DFT results

crystal, space group, system, theory, result
In2PAs(100) surface, Pca21, film thickness 10.9 Å, r²SCAN, surface energy 0.53 J/m2
Ni2As, Fm-3m, "Pt dopant on a Ni site (Pt_Ni), 1-in-16 replacement", PBEsol, substitutional energy 0.36 eV
SnGe2Si4, P1, -, rMS-RPBEl, D(E) averaged from about 0.4 eV below to about 0.4 eV above E_F 0.095 states/eV per atom
Sc3Zr, P-6m2, -, r²SCAN, a-axis lattice constant 3.306 Å; lattice constant c 10.34 Å